first intermediate in In–O bond rupture by aqueous HF$_{2}$⁻ attack on an InCl$_{2}$(H$_{2}$O)–OIn(OH)$_{2}$(H$_{2}$O) cluster representing In$_{2}$O$_{3}$, 3 further explicit waters, etchant at 1 mol/L, a path on which the metal first binds the new group; at this point: with the bond whole and a new group other than water on the metal; ωB97M-V/SMD//B3LYP-D4; In-O WBO (bond to leaving group) 0.34; IAO net charge q(In) of the central atom 1.34 e; charge of the departing O atom in the intrinsic atomic orbital basis -0.91 e; bond order (Wiberg) of the new In–F linkage 0.35